Simulation summary

With r²SCAN, we obtain for TiV2Mn3 (P4/mmm) (remark: doubtful) a mass per unit volume of 6.472 g/cm^3, a mean nearest-neighbour distance of 2.567 Å, a lattice parameter a of 2.971 Å, a length of lattice vector c of 9.141 Å and an average nearest-neighbor distance at the 8-coordinate V site of 2.564 Å.